Computed values

[transition-state theory on HSE06-D3(BJ)//r2SCAN+rVV10] non-crystalline SiO2 with 4.1 surface OH groups per square nanometer, (cyclopentadienyl)tris(dimethylamido)hafnium adsorbed on a full inhibitor layer of bis(dimethylamino)dimethylsilane (bound by SiMe2(NMe2)2 + H* → SiC4H12N* + C2H7N; 2.1 per nm²), 1.45 nm² slab cell, gas phase at 10 Pa (remark: not checked against measurements; one patch of a glass that a learned potential made; the slab has a lower form; with estimated vibrations): log10 of the equilibrium fractional coverage by the intact molecule at 250 °C, ignoring reactions = -7.9